First-principles data

Within r2SCAN, Zr5Si3P (space group P63/mcm) is found to have a reflectance (450 nm) of 48 %, a reflectance (550 nm) of 53 %, a reflectance (633 nm) of 51 % and a reflectance (650 nm) of 51 %.

Within r2SCAN, monoclinic RbC<sub>2</sub>AsO<sub>6</sub> (space group #15) is found to have a distance to the next valence band of 0.00 eV.

Within r²SCAN+U, Li2USnCl8 (space group P-1) is found to have an electron effective mass of 34.00 electron masses.

Within r2SCAN, NaLiPuO3 (space group P21/m) is found to have a sizes of spin moments (with spin-orbit coupling, Pu) of 3.29 μB and a net spin moment (with spin-orbit coupling) of 3.86 μB per formula unit.